Computed values

reactant complex of the gas-phase reaction Ru(cymene) + Si(OH)3(Si(OH)3) → Ru(Si(OH)3)2(cymene), triplet; second reactant: a molecular model of an oxygen vacancy, which is an Si-Si bond; surface modeled: silica; cymene: p-cymene by r²SCAN-D4//ωB97X-D3(BJ) (ωB97X-V for some structures) (remark: not checked against measurements) -> ΔH_298 with respect to the isolated reactants -106.5 kJ/mol
entrance complex for the Ta(CH2)(CH3)2Cl2 + HBr abstraction channel of the gas-phase Br + Ta(CH3)3Cl2 reaction, spin doublet by PBE0-D3(BJ)//ωB97X-D3(BJ) (remark: not checked against measurements) -> ΔH_298 with respect to the isolated reactants -9.4 kJ/mol
product complex of the gas-phase reaction Mo(N(CH3)2)4 + Si(NH2)4 → Mo(N(CH3)2)3(NH2) + Si(NH2)3(N(CH3)2), singlet; second reactant: a molecular model of an amino group; surface modeled: silicon nitride by ωB97M-V//ωB97X-D3(BJ) (remark: not checked against measurements; spin-contaminated) -> ΔH_298 with respect to the isolated reactants -10.5 kJ/mol
product complex of the gas-phase protolysis MgCp2 + HCl → MgCpCl + CpH, 2S+1 = 1 by PBE0-D3(BJ)//ωB97X-D3(BJ) (remark: not checked against measurements) -> ΔH_298 with respect to the isolated reactants -79.1 kJ/mol
intermediate complex in the ligand exchange PtCl2(CO)2 + GeH4 → PtHCl(CO)2 + GeH3Cl in the gas phase, S = 0, has the new Pt–H bond and the Pt–Cl bond to be cleaved, lacks the other reacting bonds by r²SCAN-D4//ωB97X-D3(BJ) (remark: not checked against measurements) -> ΔH_298 with respect to the isolated reactants 30.7 kJ/mol
product complex of the gas-phase abstraction Ir(MeCp)(chd) + O → Ir(cyclo[CH2CHCHCHCHCH])(MeCp) + OH, triplet; chd: 1,3-cyclohexadiene by PW6B95-D3(BJ)//ωB97X-D3(BJ) (remark: not checked against measurements) -> ΔH_298 with respect to the isolated reactants -232.3 kJ/mol
intermediate in the gas-phase protonolysis reaction W(NH2)3Cl3 + NH3 → W(NH2)4Cl2 + HCl, singlet spin state, no reacting bonds other than H–N (old) and W–N (new) by r²SCAN-D4//ωB97X-D3(BJ) (remark: not checked against measurements) -> ΔH_298 with respect to the isolated reactants -32.1 kJ/mol
the reactant complex of the gas-phase abstraction Ni(tmeda)Cl2 + F → Ni(CH3N(CH2)CH2CH2N(CH3)CH3)Cl2 + HF, doublet; tmeda: tetramethylethylenediamine by r²SCAN-D4//ωB97X-D3(BJ) (remark: not checked against measurements; spin-contaminated) -> ΔH_298 with respect to the isolated reactants -257.2 kJ/mol